Calculated properties

[PBEsol+D3] Ga4TeSSe2 in P3m1, trigonal: atomic volume = 24.5 Å³ per atom
[MACE-MPA-0 (machine-learned potential)] BaSrZn2O2S2 in Amm2, orthorhombic: bulk modulus = 61 GPa